W$_{2}$Mo$_{3}$S$_{9}$Se in Cm by PET-OMat-S+D3(BJ) (machine-learned potential) -> formation energy -0.95 eV/atom
GaAl$_{2}$N$_{3}$(10$\bar{1}$0) surface in P31m, 9.4 Å thin film by SevenNet-l3i5 (machine-learned potential) -> surface energy 1.95 J/m2
CaPtCuGa$_{2}$ in P4/nmm by PBEsol -> formation energy -0.61 eV/atom
NiAl2O4 in Imma, neutral Al-on-Ni antisite, 28-atom cell, from the pure elements by r2SCAN -> formation energy -2.72 eV
TaAs(10$\bar{1}$0) surface in P6$_{3}$/mmc, 14.4 Å thin film by PET-OMat-S (machine-learned potential) -> surface energy 1.29 J/m2
Zr6RuSe2 in P-62m by HSE12s -> volume 19.7 Å³/atom
Cu$_{2}$Te in Cmcm, neutral Cu-site vacancy (V$_\text{Cu}$) (10-fold site), simulation box of 36 atoms by r2SCAN -> density of states within about 0.4 eV of the Fermi level 0.404 states/eV per atom
Zr$_{3}$CoGe$_{2}$(001) surface in Pnma, 15.6 Å thin film by PBEsol -> density of states within about 0.2 eV of the Fermi level 0.811 states/eV per atom
LaNi4Zn2 in I4/mmm by HSE06 (remark: doubtful: it includes the strain energy of another functional's geometry) -> formation energy -0.21 eV/atom
GaAl$_{3}$P$_{2}$Sb$_{2}$(010) surface in Cm, 10.3 Å thin film by HSE06 -> surface energy 0.66 J/m2
Mg$_{2}$V$_{2}$O$_{7}$(110) surface in C2/m, 5.0 Å thin film by MS1 (remark: doubtful: it includes the strain energy of another functional's geometry) -> surface energy 0.54 J/m2
Nb$_{3}$W$_{4}$Mo$_{4}$, (100) surface slab, ~14 Å thick, indexed on the ordered crystal's axes, outermost W replaced by Co by PBEsol -> calculated band gap 0.00 eV